{"compound": "antiperovskite Sr₃BiN", "method": "GGA-PBE", "calculated density [g/cm^3]": 5.58, "cohesive energy of the solid [eV per atom]": 3.40}
{"compound": "BaSc₂OF₆", "space_group": "Amm2", "method": "r²SCAN", "modulus of rigidity [GPa]": 44, "elastic modulus (E) [GPa]": 116}